| compound | symmetry | method | calculated min. direct gap [eV] |
|---|---|---|---|
| C6 Cl1 I2 N3 O6 | C2 | HSE06+D3(BJ) | 3.147 |